Simulation summary

Q: What does r²SCAN+rVV10 with HSE06 band edges give for a cubic ZnSe(110)/tetragonal Ba2ZnN2(101) stack, coincidence cell 3?
A: The valence offset (film less substrate) is -2.17 eV and the conduction offset (film less substrate) is -1.02 eV.

Task: estimate the r²SCAN+rVV10 result for tetragonal MnPd(001) on tetragonal Ba2SnO4(001).
Answer: shortest distance across 3.48 Å and interface dipole 1.40 eV

Task: estimate the r²SCAN+rVV10 result for palmierite-type Sr3V2O8(0001) on cubic Si(110), coincidence cell 3.
Answer: work of separation 0.287 J/m², shortest distance across 3.07 Å and interface dipole -1.06 eV

Task: estimate the r²SCAN+rVV10 result for body-centered cubic Na(110) on cubic RuAl(110), coincidence cell 2.
Answer: work of separation 1.45 J/m², shortest distance across 2.80 Å and contact potential -1.92 eV

Task: estimate the r2SCAN result for a (100)-oriented NaCa4B3N6 surface (Im-3m, cubic).
Answer: surface energy 1.30 J/m2

Q: What does r²SCAN with HSE06 band edges give for a film of NiSi2 on GaSb(110) (remark: this method failed a lab check: a barrier's change between two contacts on one III–V crystal; this method failed a lab check: a barrier's change between two nitrides or other such compounds on Si or Ge)?
A: The electron barrier is 0.508 eV and the hole barrier is 0.0296 eV.

Q: What does HSE06 + spin-orbit coupling give for the GaSb/In0.5Ga0.5As0.75Sb0.25 heterojunction, (001) orientation, at the in-plane lattice constant of GaSb?
A: The electron barrier from the first layer into the second is -0.702 eV, the hole barrier from the first layer into the second is 0.278 eV, the calculated first layer's gap is 0.589 eV and the calculated second layer's gap is 0.165 eV.

Q: What does r²SCAN+rVV10 give for cubic TiN(100) on tetragonal SrTiN2(001)?
A: The shortest distance across is 2.41 Å and the interface dipole is 1.33 eV.

Q: What does r²SCAN+rVV10 give for orthorhombic Ni2Si(101) on orthorhombic BaI2(001) (remark: this method failed a lab check: work of separation)?
A: The work of separation is 0.832 J/m².

Q: What does r²SCAN+rVV10 with HSE06 band edges give for a cubic ZnSe(111)A/cubic ThO2(111) stack, coincidence cell 2?
A: The valence offset (film less substrate) is 2.47 eV and the conduction offset (film less substrate) is -1.22 eV.

Task: estimate the r²SCAN+rVV10 with HSE06 band edges result for Fm-3m Pt(111) on R-3c PrAlO3(0001) (remark: this method failed a lab check: a barrier's change between two metals on one substrate; 4f levels left out).
Answer: electron barrier 2.36 eV and hole barrier 3.09 eV

Q: What does r²SCAN+rVV10 give for the Mg(0001)/TaN-terminated Ta2N(11−21) interface?
A: The work of separation is 2.50 J/m², the work of adhesion (at most twice the metal's surface energy) is 1.33 J/m², the contact angle is 0 degrees and the spacing is 2.22 Å.